Computed values

Al₃Pt₂Sr in C2/m by r2SCAN meta-GGA -> mass per unit volume 8.12 g/cm^3, energy above the lowest-energy combination of other phases 43 meV per atom, E_coh 4.95 eV atom⁻¹, density of states at the Fermi energy 0.33 per eV per atom
Ti₃C in Immm by r2SCAN meta-GGA -> mass per unit volume 4.42 g/cm^3, energy above the lowest-energy combination of other phases 80 meV per atom, E_coh 5.90 eV atom⁻¹, density of states at the Fermi energy 0.90 per eV per atom
AgSn2Sb3 in Cc by r2SCAN+rVV10 -> mass per unit volume 5.86 g/cm^3, energy above the lowest-energy combination of other phases 73 meV per atom, E_coh 3.02 eV atom⁻¹, density of states at the Fermi energy 0.05 per eV per atom
Pt₅LaGe₂ in I4/mmm by r2SCAN meta-GGA -> mass per unit volume 15.15 g/cm^3, energy above the lowest-energy combination of other phases 285 meV per atom, E_coh 5.52 eV atom⁻¹, density of states at the Fermi energy 0.32 per eV per atom
Ti₃ScC₄ in Pm3̄m by r2SCAN meta-GGA -> mass per unit volume 4.60 g/cm^3, energy above the lowest-energy combination of other phases 115 meV per atom, E_coh 6.84 eV atom⁻¹, density of states at the Fermi energy 0.26 per eV per atom
Ni6Zn2B in Fm-3m by DFT (PBEsol) -> mass per unit volume 8.61 g/cm^3, energy above the lowest-energy combination of other phases 31 meV per atom, density of states at the Fermi energy 0.95 per eV per atom
orthorhombic palladium diselenide by r2SCAN+rVV10 -> mass per unit volume 6.69 g/cm^3, energy above the lowest-energy combination of other phases 9 meV per atom, E_coh 3.60 eV atom⁻¹, density of states at the Fermi energy 0.04 per eV per atom; vs measured: density = 6.77 g/cm³ (distorted pyrite-type orthorhombic)
Ir₂Ba₃O₉ in R3̄c by r2SCAN meta-GGA -> mass per unit volume 7.65 g/cm^3, energy above the lowest-energy combination of other phases -27 meV per atom, E_coh 5.19 eV atom⁻¹
Ga₃Ni₁₂Hf in P4/mmm by r2SCAN meta-GGA -> mass per unit volume 9.89 g/cm^3, energy above the lowest-energy combination of other phases 4 meV per atom, E_coh 4.75 eV atom⁻¹, density of states at the Fermi energy 0.56 per eV per atom
CoScAsO in P4/nmm by r2SCAN meta-GGA -> mass per unit volume 5.91 g/cm^3, energy above the lowest-energy combination of other phases 125 meV per atom, E_coh 5.43 eV atom⁻¹, density of states at the Fermi energy 0.30 per eV per atom
RuAlO₄ in I4₁md by r2SCAN meta-GGA -> mass per unit volume 5.44 g/cm^3, energy above the lowest-energy combination of other phases -11 meV per atom, E_coh 5.53 eV atom⁻¹
PtSc₂Si₃ in Amm2 by r2SCAN meta-GGA -> mass per unit volume 5.99 g/cm^3, energy above the lowest-energy combination of other phases 308 meV per atom, E_coh 5.25 eV atom⁻¹, density of states at the Fermi energy 0.38 per eV per atom
InAuZr in F4̄3m by r2SCAN meta-GGA -> mass per unit volume 9.90 g/cm^3, energy above the lowest-energy combination of other phases -73 meV per atom, E_coh 4.44 eV atom⁻¹
GeNb₂Te₄ in P2₁/c by r2SCAN+rVV10 -> mass per unit volume 6.90 g/cm^3, energy above the lowest-energy combination of other phases -27 meV per atom, E_coh 4.50 eV atom⁻¹
Ba8ZrNb19O36 in P4/mmm by r2SCAN meta-GGA -> mass per unit volume 6.82 g/cm^3, energy above the lowest-energy combination of other phases 2 meV per atom, E_coh 6.70 eV atom⁻¹, density of states at the Fermi energy 0.14 per eV per atom
Pd₂Tc in Immm by r2SCAN meta-GGA -> mass per unit volume 11.80 g/cm^3, energy above the lowest-energy combination of other phases 149 meV per atom, E_coh 4.74 eV atom⁻¹, density of states at the Fermi energy 0.94 per eV per atom
Be₈FeGe₃Si₄P₁₆ in I4̄ by r2SCAN meta-GGA -> mass per unit volume 2.91 g/cm^3, energy above the lowest-energy combination of other phases 58 meV per atom, E_coh 4.08 eV atom⁻¹, density of states at the Fermi energy 0.06 per eV per atom
Ca3Pd4P4 in Immm by r2SCAN meta-GGA -> mass per unit volume 5.82 g/cm^3, energy above the lowest-energy combination of other phases 75 meV per atom, E_coh 4.27 eV atom⁻¹, density of states at the Fermi energy 0.44 per eV per atom
CaTiB₂O₆ in R3̄ by r2SCAN meta-GGA -> mass per unit volume 3.27 g/cm^3, energy above the lowest-energy combination of other phases 4 meV per atom, E_coh 6.64 eV atom⁻¹
AlCr₂VB₄ in Pmmm, no spin by r2SCAN meta-GGA -> mass per unit volume 5.37 g/cm^3, E_coh 5.55 eV atom⁻¹, density of states at the Fermi energy 0.371 per eV per atom
PdZnF₆ in R3̄ by r2SCAN+rVV10 -> mass per unit volume 5.08 g/cm^3, energy above the lowest-energy combination of other phases -80 meV per atom, E_coh 3.36 eV atom⁻¹; vs measured: density = 4.9 g/cm³ (LiSbF6 type, X-ray)
Ni₄ZnO₅ in C2/m by r2SCAN+U -> mass per unit volume 6.81 g/cm^3, energy above the lowest-energy combination of other phases 25 meV per atom
PtTi₃N in R3̄c by r2SCAN meta-GGA -> mass per unit volume 8.60 g/cm^3, energy above the lowest-energy combination of other phases -46 meV per atom, E_coh 6.26 eV atom⁻¹, density of states at the Fermi energy 0.54 per eV per atom
rhombohedral dibismuth tritelluride in R3̄m by r2SCAN+D4 -> mass per unit volume 7.51 g/cm^3, energy above the lowest-energy combination of other phases -64 meV per atom; vs measured: density = 7.815 g/cm³ (tellurobismuthite)